First-principles data

When edgarbaileyite (Hg6O7Si2) is calculated with DFT-r2SCAN (remark: or more), the largest principal effective mass of holes is 50 mₑ.

We ran r²SCAN+rVV10 on KCuAl2Te4 (Ama2) (remark: or more) and found that its largest principal effective mass of holes is 50 mₑ.

We ran DFT-r2SCAN on BaBi2O4 (C2/m) and found that its largest principal effective mass of holes is 5.92 mₑ, its energy separation between the highest and second-highest valence bands at the VBM k-point is 0.15 eV, its minimum energy separation to the next conduction band for states near the CBM is 0.37 eV, its smallest separation ΔE_min to the next band for near-edge hole states is 0.03 eV, its mean effective mass m* of the heavier charge carrier is 2.16 mₑ and its ⟨m*⟩(heavier carrier)/⟨m*⟩(lighter carrier) is 1.43.

When Cd3Cl6Se2Zr (P2) is calculated with a calculation of effective masses (r²SCAN on HSE06+D3's structure, without spin-orbit coupling) (remark: or more), the largest principal effective mass of holes is 50 mₑ.